{"compound": "Ag/1H-TaS2 free-standing monolayer with one S2 double vacancy, both S atoms of a column removed (one Ag atom)", "method": "RPBE on rev-vdW-DF2 geometries", "remark": "not checked against measurements; assumes that the spin changes freely", "barrier to pass through the sheet from where it lands [eV]": 2.12}
{"compound": "Ru adatom on free-standing O-doped 1H-MoSe2 monolayer (one upper-face Se replaced by O)", "method": "RPBE on r²SCAN+rVV10 geometries", "remark": "not checked against measurements; a trap on the path costs more to leave; from below, a trap on the path costs more to leave; assumes that the spin changes freely", "barrier to pass through the sheet from where it lands (from above) [eV]": 0.94, "barrier to pass through the sheet from where it lands (from below) [eV]": 1.25}
{"compound": "single Rh atom on freestanding pristine hexagonal bilayer SiO2", "method": "RPBE on r²SCAN+rVV10 geometries", "remark": "not checked against measurements", "barrier to pass through the sheet from where it lands [eV]": 0.22, "barrier to pass through the sheet from its deepest site [eV]": 0.17}
{"compound": "lone Ta atom on a substrate-free pristine 1H-MoS2 single layer", "method": "HSE06+rVV10 on r²SCAN+rVV10 geometries", "remark": "not checked against measurements; a trap on the path costs more to leave", "barrier to pass through the sheet from where it lands [eV]": 1.46}